Calculated properties

We ran r2SCAN+rVV10 on MoO2Cl2 adsorbed on a full inhibitor layer of hexanethiol (bound by HexSH → C6H13S* + ½ H2; 5.6 per nm²), less one molecule per cell, on clean TiN (100) facet (1.78 nm² cell) and found that its nearest-neighbour distance from the molecule's Mo to inhibitor S is 2.43 angstrom, its closest O···Ti contact, O of the molecule to Ti of the surface is 1.87 angstrom, its elevation of the precursor's Mo above the highest non-hydrogen atom of the undisturbed layer is -6.8 angstrom and its Bader charge of the adsorbate is -1.25 e.